DFT results

Sb2SeTe2, two-dimensional crystal; PBEsol; length of lattice vector a: 4.157 Å; height difference Δz between the highest and lowest atoms: 7.223 Å